F-decorated O vacancy near the interface of amorphous ZrO2 on amorphous Al2O3 (within non-crystalline Al2O3, 1.9 Å from interface no. 1) was studied in DFT-r2SCAN (remark: one site in one model; shallow levels aren't counted), where its stable charge across the gap of amorphous ZrO2 equals 1 e.